{"compound": "BaPt2Be2", "space_group": "I4/mmm, tetragonal", "method": "PBE", "volume [Å^3/atom]": 18.5}